As2Se3 (amorphous), one CO2 molecule, at one cell's bottleneck, centred 2.23 Å from the nearest atom of the undisturbed glass, closest contact C to As 2.92 Å, at the transition state by r²SCAN+rVV10 (remark: a learned potential made the glass; a lower path may be missing) => net Bader charge on the molecule -0.11 e, longest intramolecular bond length 1.172 Å, maximum atomic displacement of the glass 1.54 Å, glass-network distortion energy ΔE_dist 0.93 eV
Sc2O3 (amorphous), one N2 molecule, at one cell's lowest site, centred 1.29 Å from the nearest atom of the undisturbed glass, closest contact N to Sc 2.36 Å, at rest by r²SCAN+rVV10 (remark: a learned potential made the glass; bonds of the glass change; for the intact gas, which may also react with the glass) => net Bader charge on the molecule -0.18 e, separation of the bonded atoms in the molecule 1.118 Å, maximum atomic displacement of the glass 2.45 Å, glass-network distortion energy ΔE_dist 1.04 eV, locked-in strain energy following removal of the guest species 0.66 eV
amorphous SiO2 of ordinary density, built by bond switching, one NO molecule, at one cell's bottleneck, in a ring of 7 Si and 7 O atoms, centred 2.37 Å from the nearest atom of the undisturbed glass, closest contact N to O 2.50 Å, at the transition state by r²SCAN+rVV10 (remark: the glass is a bond-switching model; the search can miss sites where the gas takes an electron or reacts; one of the path's saddles is unconfirmed, so the barrier may be too low) => net Bader charge on the molecule -0.02 e, molecular spin population as a fraction of that of the isolated molecule 0.97, separation of the bonded atoms in the molecule 1.168 Å, maximum atomic displacement of the glass 0.16 Å, glass-network distortion energy ΔE_dist 0.10 eV
amorphous GeS2, one H2O molecule, at one cell's bottleneck, centred 1.6 Å from the nearest atom of the undisturbed glass, closest contact H to S 2.27 Å, at the transition state by r²SCAN+rVV10 (remark: a learned potential made the glass; a lower path may be missing) => net Bader charge on the molecule -0.01 e, longest intramolecular bond length 0.972 Å, maximum atomic displacement of the glass 3.19 Å, glass-network distortion energy ΔE_dist 0.19 eV, locked-in strain energy following removal of the guest species 0.06 eV
amorphous Y2Si2O7, one N2 molecule, at one cell's lowest site, centred 2.47 Å from the nearest atom of the undisturbed glass, closest contact N to O 2.54 Å, at rest by r²SCAN+rVV10 (remark: a learned potential made the glass) => net Bader charge on the molecule -0.06 e, separation of the bonded atoms in the molecule 1.112 Å, maximum atomic displacement of the glass 0.33 Å, glass-network distortion energy ΔE_dist 0.22 eV
x = 1.5 composition of a-SiOₓ modeled by Si44O66, one N2 molecule, at one cell's lowest site, centred 3.02 Å from the nearest atom of the undisturbed glass, closest contact N to O 2.94 Å, at rest by r²SCAN+rVV10 (remark: the glass is a bond-switching model) => net Bader charge on the molecule -0.01 e, separation of the bonded atoms in the molecule 1.112 Å, maximum atomic displacement of the glass 0.10 Å, glass-network distortion energy ΔE_dist 0.01 eV
Nb2O5 (amorphous), one H2O molecule, at one cell's lowest site, centred 1.66 Å from the nearest atom of the undisturbed glass, closest contact H to O 1.54 Å, at rest by r²SCAN+rVV10 (remark: a learned potential made the glass; bonds of the glass change; for the intact gas, which may also react with the glass; counted from a lower form of the glass) => net Bader charge on the molecule 0.06 e, longest intramolecular bond length 1.017 Å, maximum atomic displacement of the glass 1.04 Å, glass-network distortion energy ΔE_dist 0.98 eV
amorphous SiOₓ with x = 1.75 (modelled as Si40O70), one NH3 molecule, at one cell's lowest site, centred 2.29 Å from the nearest atom of the undisturbed glass, closest contact H to O 1.94 Å, at rest by r²SCAN+rVV10 (remark: the glass is a bond-switching model) => net Bader charge on the molecule 0.07 e, longest intramolecular bond length 1.025 Å, maximum atomic displacement of the glass 0.35 Å, glass-network distortion energy ΔE_dist 1.32 eV
GeSe2 (amorphous), one H2 molecule, at one cell's lowest site, centred 3.15 Å from the nearest atom of the undisturbed glass, closest contact H to Se 3.05 Å, at rest by r²SCAN+rVV10 (remark: a learned potential made the glass) => net Bader charge on the molecule -0.02 e, separation of the bonded atoms in the molecule 0.748 Å, maximum atomic displacement of the glass 0.05 Å, glass-network distortion energy ΔE_dist 0.00 eV
amorphous TiSi2O6, one HCl molecule, at one cell's lowest site, centred 2.75 Å from the nearest atom of the undisturbed glass, closest contact H to O 1.65 Å, at rest by r²SCAN+rVV10 (remark: a learned potential made the glass; bonds of the glass change; for the intact gas, which may also react with the glass) => net Bader charge on the molecule -0.01 e, separation of the bonded atoms in the molecule 1.330 Å, maximum atomic displacement of the glass 0.65 Å, glass-network distortion energy ΔE_dist 0.28 eV